Computed values

Within DFT (r2SCAN), Ba2PdScO6 in Fm-3m is found to have a bare conduction-electron plasma energy Ep of 1.49 eV, a fraction of incident sunlight absorbed by an opaque specimen of 80 %, a daylight transmittance of a 10 nm film of 73 % and a ⟨ε2^inter⟩ (800–2500 nm) of 1.8.

TiNb5 in #65 was studied in DFT (r2SCAN), where its bare conduction-electron plasma energy Ep equals 6.35 eV, its smallest eigenvalue of the unscreened plasma frequency tensor equals 5.89 eV, its lowest plasmon energy ħω_pl equals 10.57 eV, its −Re(ε)/Im(ε) at a wavelength of 633 nm equals 0.27, its fraction of incident sunlight absorbed by an opaque specimen equals 31 % and its daylight transmittance of a 10 nm film equals 25 %.

Y2Pd2Bi in #127 was studied in DFT (r2SCAN), where its bare conduction-electron plasma energy Ep equals 4.44 eV, its smallest eigenvalue of the unscreened plasma frequency tensor equals 3.33 eV, its lowest plasmon energy ħω_pl equals 12.02 eV, its fraction of incident sunlight absorbed by an opaque specimen equals 42 %, its daylight transmittance of a 10 nm film equals 25 % and its hyperbolic spectral bandwidth Δ(ħω) equals 0.00 eV.

Ti2NiCu3 in #70 was studied in DFT (r2SCAN), where its bare conduction-electron plasma energy Ep equals 2.25 eV, its smallest eigenvalue of the unscreened plasma frequency tensor equals 1.69 eV, its lowest plasmon energy ħω_pl equals 14.27 eV, its fraction of incident sunlight absorbed by an opaque specimen equals 41 %, its daylight transmittance of a 10 nm film equals 20 % and its hyperbolic spectral bandwidth Δ(ħω) equals 0.00 eV.

BaGa2Bi2 in #139 was studied in r2SCAN+rVV10, where its bare conduction-electron plasma energy Ep equals 5.43 eV, its smallest eigenvalue of the unscreened plasma frequency tensor equals 1.08 eV, its lowest plasmon energy ħω_pl equals 11.02 eV, its fraction of incident sunlight absorbed by an opaque specimen equals 40 %, its daylight transmittance of a 10 nm film equals 21 % and its hyperbolic spectral bandwidth Δ(ħω) equals 0.56 eV.

Within DFT (r2SCAN), Zr3NiAl2C in #227 is found to have a bare conduction-electron plasma energy Ep of 1.34 eV, a lowest plasmon energy ħω_pl of 17.38 eV, a −Re(ε)/Im(ε) at a wavelength of 633 nm of 0.11, a fraction of incident sunlight absorbed by an opaque specimen of 45 %, a daylight transmittance of a 10 nm film of 25 % and a ⟨ε2^inter⟩ (800–2500 nm) of 38.

Within DFT (r2SCAN), Mn2ZrAl in #225 is found to have a bare conduction-electron plasma energy Ep of 4.90 eV, a lowest plasmon energy ħω_pl of 15.56 eV, a −Re(ε)/Im(ε) at a wavelength of 633 nm of 0.51, a fraction of incident sunlight absorbed by an opaque specimen of 40 %, a daylight transmittance of a 10 nm film of 39 % and a ⟨ε2^inter⟩ (800–2500 nm) of 39.

Within DFT (r2SCAN), Hf2Ni2Sn in #65 is found to have a bare conduction-electron plasma energy Ep of 4.55 eV, a smallest eigenvalue of the unscreened plasma frequency tensor of 2.69 eV, a lowest plasmon energy ħω_pl of 17.00 eV, a fraction of incident sunlight absorbed by an opaque specimen of 45 %, a daylight transmittance of a 10 nm film of 28 % and a hyperbolic spectral bandwidth Δ(ħω) of 0.00 eV.

Ta4Ga2N in #55 was studied in DFT (r2SCAN), where its bare conduction-electron plasma energy Ep equals 3.49 eV, its smallest eigenvalue of the unscreened plasma frequency tensor equals 2.38 eV, its lowest plasmon energy ħω_pl equals 20.46 eV, its fraction of incident sunlight absorbed by an opaque specimen equals 46 %, its daylight transmittance of a 10 nm film equals 22 % and its hyperbolic spectral bandwidth Δ(ħω) equals 0.00 eV.

Pt5InGa in P4/mmm was studied in DFT (r2SCAN), where its bare conduction-electron plasma energy Ep equals 5.48 eV, its smallest eigenvalue of the unscreened plasma frequency tensor equals 4.97 eV, its lowest plasmon energy ħω_pl equals 21.05 eV, its −Re(ε)/Im(ε) at a wavelength of 633 nm equals 0.14, its fraction of incident sunlight absorbed by an opaque specimen equals 35 % and its daylight transmittance of a 10 nm film equals 19 %.

Within DFT (r2SCAN), La3Zn3Si2 in #63 is found to have a bare conduction-electron plasma energy Ep of 2.02 eV, a smallest eigenvalue of the unscreened plasma frequency tensor of 1.62 eV, a lowest plasmon energy ħω_pl of 12.91 eV, a fraction of incident sunlight absorbed by an opaque specimen of 49 %, a daylight transmittance of a 10 nm film of 28 % and a hyperbolic spectral bandwidth Δ(ħω) of 0.00 eV.

Ti3Ni12Si in #123 was studied in DFT (r2SCAN), where its bare conduction-electron plasma energy Ep equals 1.93 eV, its smallest eigenvalue of the unscreened plasma frequency tensor equals 1.19 eV, its lowest plasmon energy ħω_pl equals 14.01 eV, its −Re(ε)/Im(ε) at a wavelength of 633 nm equals 0.16, its fraction of incident sunlight absorbed by an opaque specimen equals 36 % and its daylight transmittance of a 10 nm film equals 12 %.

Within DFT (r2SCAN), AlTa4S8 in #194 is found to have a bare conduction-electron plasma energy Ep of 2.58 eV, a smallest eigenvalue of the unscreened plasma frequency tensor of 1.93 eV, a lowest plasmon energy ħω_pl of 0.81 eV, a transparency bandwidth above the plasmon resonance of 0.38 eV, a fraction of incident sunlight absorbed by an opaque specimen of 69 % and a daylight transmittance of a 10 nm film of 53 %.

Within DFT (r2SCAN), Ag8Zn2Ga in #12 is found to have a bare conduction-electron plasma energy Ep of 7.56 eV, a smallest eigenvalue of the unscreened plasma frequency tensor of 7.09 eV, a −Re(ε)/Im(ε) at a wavelength of 633 nm of 2.6, a fraction of incident sunlight absorbed by an opaque specimen of 16 %, a daylight transmittance of a 10 nm film of 38 % and a hyperbolic spectral bandwidth Δ(ħω) of 0.00 eV.

BaMg4Ag2Au in #166 was studied in DFT (r2SCAN), where its bare conduction-electron plasma energy Ep equals 4.52 eV, its smallest eigenvalue of the unscreened plasma frequency tensor equals 2.62 eV, its lowest plasmon energy ħω_pl equals 8.22 eV, its −Re(ε)/Im(ε) at a wavelength of 633 nm equals 0.86, its fraction of incident sunlight absorbed by an opaque specimen equals 27 % and its daylight transmittance of a 10 nm film equals 28 %.

CaAu2Bi in Fm-3m was studied in DFT (r2SCAN), where its bare conduction-electron plasma energy Ep equals 6.29 eV, its lowest plasmon energy ħω_pl equals 11.90 eV, its −Re(ε)/Im(ε) at a wavelength of 633 nm equals 0.79, its fraction of incident sunlight absorbed by an opaque specimen equals 32 %, its daylight transmittance of a 10 nm film equals 31 % and its ⟨ε2^inter⟩ (800–2500 nm) equals 29.